According to r2SCAN+rVV10, monoclinic Sr₂PdSb₂ [C2/m] has a mean Bader charge (Sr) of 1.39 e, a mean Bader charge (Pd) of -0.83 e and a mean Bader charge (Sb) of -0.98 e.
According to r2SCAN, tetragonal La₅Ag₄In [P4/mmm] has a permittivity at 633 nm (ε1) of -4.0 and a permittivity at 633 nm (ε2) of 14.
At the r2SCAN level, rhombohedral Ba₆Pd₂AgAu [R3] shows a field gradient Vzz (Ag) of -1.63 ×10²¹ V/m² and a field gradient's asymmetry (Ag) of 0.00.
At the r2SCAN+U level, orthorhombic LiPbCrO₄ [Imma] shows a nearest neighbours (Li–O) of 1.94 Å, a nearest neighbours (Cr–O) of 2.01 Å and a nearest neighbours (Pb–O) of 2.17 Å.
At the r2SCAN level, orthorhombic LiAcO₂ [Cmcm] shows an electron mass (along a) of 0.42 m_e, an electron mass (along b) of 0.62 m_e and an electron mass (along c) of 0.80 m_e.
At the r2SCAN level, monoclinic CsRb₂KV₂O₇ [C2/m] shows an energy above hull of 26 meV/atom, a cohesive energy of 4.93 eV/atom and a density of 3.63 g/cm³.
According to r2SCAN+rVV10, monoclinic SrHg₂Cl₆ [C2/m] has an energy of formation of -1.45 eV per atom.
At the r2SCAN level, Ba3Zn2In [P4/mmm] shows a colour CIELAB (L*) of 83, a colour CIELAB (a*) of -1, a colour CIELAB (b*) of -3 and a colour CIELAB (C*) of 3.
At the r2SCAN level, orthorhombic Ca₂Zn₂Sn₃ [Cmcm] shows an interband ε2 (3 eV) of 16 and an interband ε2 (5 eV) of 5.0.
According to r2SCAN, tau-Hf₃Ni₂₀B₆ has an energy of formation of -0.44 eV per atom.
According to r2SCAN, tetragonal Ca₂PdCu₃Ge₄ [P4̄m2] has an energy of formation of -0.44 eV per atom.
At the r2SCAN level, orthorhombic Cu₃Zn₄Ga [Pmma] shows an interband ε2 (3 eV) of 11 and an interband ε2 (5 eV) of 6.2.
According to r2SCAN+rVV10 shifted to the HSE06 gap, K2Ag2GeBr6 [C2/m] has an onset of direct absorption at 1 per μm of 2.80 eV, a calculated onset above band gap of 0.11 eV, an onset of direct absorption at 10 per μm of 3.30 eV, a direct absorption at 589 nm of 0.00 per μm and an efficiency of an ideal solar cell 0.5 μm thick by direct absorption of 6.5 %.
At the HSE06 level, CsLaTe2 [P63/mmc] shows a calculated band gap of 2.26 eV.
According to r2SCAN+U, triclinic V₄O₃F₉ [P1] has a mean electron mass of 12.00 electron masses.
At the r2SCAN level, tetragonal Ni₄Rh₃ [I4/mmm] shows a states at the Fermi level per eV per atom of its element (Ni 3d) of 0.94 and a states at the Fermi level per eV per atom of its element (Rh 4d) of 0.90.
According to r2SCAN+U+rVV10, rhombohedral K₂LiMoCl₆ [R3̄m] has a field gradient Vzz (Li) of 0.026 ×10²¹ V/m², a field gradient's asymmetry (Li) of 0.00, a quadrupole coupling size (Li) of 0.026 MHz and a highest NQR line (Li) of 0.013 MHz.
At the r2SCAN level, orthorhombic YRuGe₂ [Immm] shows a resistivity times mean free path along worst axis of 35.5 ×10⁻¹⁶ Ω m².
According to r2SCAN, orthorhombic Zr₃InN [Pmmm] has an interband ε2 (3 eV) of 14 and an interband ε2 (5 eV) of 9.0.
Experimentally, Hg7InS6Cl5 (triclinic) has a band gap of 2.54 eV. At the r2SCAN+rVV10 level, triclinic Hg₇InS₆Cl₅ [P1̄] shows a calculated least direct gap of 1.89 eV and a calculated band gap with spin-orbit coupling of 1.87 eV.
At the r2SCAN level, trigonal Li₂VHO₂ [P3̄m1] shows a mean electron mass of 6.40 electron masses.
At the r2SCAN level, KMo6S8 [R-3] shows an electrons per atom (filled shells, K 3p) of 6.0, a band centre from the Fermi level (filled shells, K 3p) of -13.52 eV, an electrons per atom (filled shells, Mo 4d) of 5.1, a band centre from the Fermi level (filled shells, Mo 4d) of -2.66 eV, an electrons per atom (filled shells, S 3p) of 4.5 and a band centre from the Fermi level (filled shells, S 3p) of -3.58 eV.
At the r2SCAN+rVV10 level, triclinic C₁₄H₂₀O₂ [P1̄] shows a mean Bader basin volume (C) of 9.2 Å³, a mean Bader basin volume (H) of 6.6 Å³ and a mean Bader basin volume (O) of 17.4 Å³.
According to HSE06, monoclinic Zn₂CrF₆ [P2₁/c] has a calculated band gap of 2.56 eV.